Computed values

chlorinated monoclinic HfO2(-111), with 2.3 terminal Cl and 6.9 bridging Cl per nm², reaction Cl* + Hf(NMe2)4 → NMe2* + HfCl(NMe2)3 (Hf(NMe2)4 = tetrakis(dimethylamido)hafnium), 1.31 nm² cell, gas at 10 Pa
functional: transition-state theory on optB88-vdW//r2SCAN+rVV10
remark: not checked against measurements; includes the strain of a crowded layer
Arrhenius activation energy for desorption of the gaseous product at 250 °C: 0.68 eV
decadic logarithm of the rate constant for release of the gaseous product from the surface in s⁻¹ at 250 °C: 11.3